[r²SCAN] W2N [I4_1/amd], vanadium interstitial migration: Bader charge on V in the most stable configuration = 0.64 e, magnetic moment of V in the lowest-energy state = 0 Bohr magnetons, relaxation volume Ω_rel of the lowest-energy state = 19.7 Å³, closest V-N contact in the lowest-energy structure = 2.11 Å, closest V-W contact in the lowest-energy structure = 2.21 Å
[r²SCAN] W2C [P-31m], V migration by the vacancy mechanism, on W's site, paired with a vacancy of W: q_Bader(V) at the transition state = 1.14 e, m_V at the TS = 0 Bohr magnetons, saddle-point relaxation volume = -5.4 Å³, shortest V-C interatomic distance at the saddle point = 2.01 Å, shortest V-W interatomic distance at the saddle point = 2.48 Å